Computed values

| compound | space group | system | functional | remark | result |
|---|---|---|---|---|---|
| LiSbS | P4/nmm | - | HSE06+D3 | - | magnetization M 0.00 Bohr magnetons per atom |
| H$_2$ILiSe | P2$_1$ | - | HSE06 | - | calculated minimum direct band gap 4.81 eV |
| Nb$_2$Ta$_5$W$_5$ (31$\bar{3}$) | C2/m | - | r2SCAN | - | E$_{vac}$ − E$_F$ 4.75 eV |
| Au$_5$Ge$_3$La$_2$ | P4mm | - | r2SCAN | - | density 11.54 g/cm3; decomposition energy ΔE$_d$ (compound minus competing phases) 21 meV/atom; atomization energy per atom 4.27 eV atom⁻¹; D(E$_F$) 0.41 per eV per atom |
| Nb6RhPd | Pm-3 | (111) surface | the study of adsorption in HSE06+D4 (starting from r2SCAN's structures) | - | CO adsorption energy (HSE06+D4) -3.31 eV |
| O$_6$Pt$_3$Zn | Cmmm | - | r2SCAN | - | density 11.06 g/cm3; decomposition energy ΔE$_d$ (compound minus competing phases) -33 meV/atom; atomization energy per atom 4.41 eV atom⁻¹ |
| SmCrTeO6 | P-31c | - | r2SCAN+U+rVV10 | 4f moments left out | magnetization M 0.00 Bohr magnetons per atom |
| GaPSe$_2$S$_2$ | P222 | - | r2SCAN+rVV10 | - | E$_f$ -0.38 eV atom⁻¹ |